Computed values

| Formula | Symmetry | Functional | Wavenumber of the lowest-lying optical phonon at the Brillouin zone centre (negative if imaginary) [1/cm] |
|---|---|---|---|
| CuHfNS | R-3m | PET-OMat-S (machine-learned potential) | 71.79 |
| Sc5AsSe4 | Immm | PET-OMAD-S (machine-learned potential) | 71.85 |